Computed values

[r²SCAN with spin–orbit coupling] Cu4Al (space group P2_13), n-type conduction (remark: The undoped crystal's own electrons and holes change the coefficient by 10 μV/K or more up to 10²¹ per cm³ at 300 K, up to 10²¹ at 600 K and up to 10²¹ at 900 K, and the second set's often at heavier doping and lower temperature too. Those values, of which some even have their sign reversed, hang on the overlap, and on giving electrons and holes the same relaxation time. r2SCAN can close a real gap. HSE06 gives these bands no gap): S at carrier concentration 1e+18 cm⁻³ and T = 300 K = 4 μV K⁻¹, S at carrier concentration 1e+19 cm⁻³ and T = 300 K = 4 μV K⁻¹, S at carrier concentration 1e+20 cm⁻³ and T = 300 K = 4 μV K⁻¹, S at carrier concentration 1e+21 cm⁻³ and T = 300 K = 1 μV K⁻¹